Computed values

r²SCAN gives B interstitial at the (114)[1-10] symmetric tilt GB in C11b MoSi2 (one impurity atom per 0.81 nm²) (remark: not checked against measurements) a segregation energy from an interstitial site in bulk MoSi2 (negative if bound) (most stable site) of -1.37 eV.